Computed values

r²SCAN predicts that NiPtGe2 [Pmn21] has a bulk modulus of 151 GPa.